Calculations on Tl2Zn4NbTa in P4/mmm (1/1 SL) with revTPSS yield a density of states within about 0.4 eV of the Fermi level of 0.311 states/eV per atom.
With LDA (VWN), we obtain for Sn2HgCdSe2 in Pccm (1/1 SL) (remark: doubtful) a density of states within about 0.4 eV of the Fermi level of 0.188 states/eV per atom.
Calculations on CuRuSc2 in Fm-3m with r2SCAN+SOC yield a density of states within about 0.4 eV of the Fermi level of 0.515 states/eV per atom.
With WC, we obtain for TaSi2 (tantalum disilicide) in I4/mmm a density of states within about 0.4 eV of the Fermi level of 0.286 states/eV per atom.
With GGA-PBEsol, we obtain for InCrFBrCl in Pmmm (3 + 3 superlattice) a density of states within about 0.4 eV of the Fermi level of 0.171 states/eV per atom, a spin polarisation near the Fermi level of 98.44 % and a largest spin moment on one atom of 3.429 μB.
Calculations on Cd6YLa in P4/mmm (1/1 SL) with M11-L yield a density of states within about 0.4 eV of the Fermi level of 0.327 states/eV per atom.
With DFT-LDA, we obtain for CrIr in Pmma a density of states within about 0.4 eV of the Fermi level of 0.926 states/eV per atom.
Calculations on BiAu4In2Sb in Amm2 (1/1 SL) with WC yield a density of states within about 0.4 eV of the Fermi level of 0.389 states/eV per atom.
Calculations on InAlAg2Se4 in Pm (1/1 SL) with r²SCAN yield a density of states within about 0.4 eV of the Fermi level of 0.052 states/eV per atom.
Calculations on PtFe3 in Pmmn with r²SCAN yield a density of states within about 0.4 eV of the Fermi level of 0.818 states/eV per atom, a spin polarisation near the Fermi level of -67.98 % and a largest spin moment on one atom of 2.936 μB. Experimentally, PtFe3 (Cu3Au type, Pm-3m) has an ordered moment of 2.7 μB (for Fe, 4.2 K, atomically ordered).
With AM05, we obtain for ZnAuPtNi in P4/mmm (2/2 SL) a density of states within about 0.4 eV of the Fermi level of 0.861 states/eV per atom, a spin polarisation near the Fermi level of -18.07 % and a largest spin moment on one atom of 0.495 μB.
Calculations on NiCoIr2Cr2 in P-1 (2/2 SL) with DFT-LDA yield a density of states within about 0.4 eV of the Fermi level of 0.942 states/eV per atom.
With r²SCAN, we obtain for InZnPO in Pmc21 a density of states within about 0.4 eV of the Fermi level of 0.075 states/eV per atom.
Calculations on PdTi3 in Pm-3n with vdW-DF3-opt1 yield a density of states within about 0.4 eV of the Fermi level of 1.364 states/eV per atom.
With GGA-PBEsol, we obtain for HfY3O in Pm-3m a density of states within about 0.4 eV of the Fermi level of 1.074 states/eV per atom.
Calculations on B1 zirconium carbide with HSE03 yield a density of states within about 0.4 eV of the Fermi level of 0.121 states/eV per atom.